PBE0-D3(BJ)//ωB97X-D3(BJ) predicts that the gas-phase abstraction Rh(cod)Cp + OH → Rh(cyclo[CH2CH2CHCHCH2CHCHCH])Cp + H2O (cod: 1,5-cyclooctadiene) (remark: the same calculation in ωB97M-V missed its lab check on transition metals' reaction enthalpies) has a H(products) − H(reactants) at 298 K of -120.4 kJ mol⁻¹.